First-principles data

1. Pb4SSe2Te [F222]: DFT (LDA) reflectance at 589 nm 62.45 %, refractive index at 589 nm 5.968, refractive index at 193 nm 1.274, extinction coefficient at 193 nm 1.405
2. CV2 [Pbcn]: r2SCAN-L reflectance at 589 nm 57.39 %, refractive index at 589 nm 3.607, extinction coefficient at 589 nm 3.555, refractive index at 193 nm 1.538, extinction coefficient at 193 nm 2.990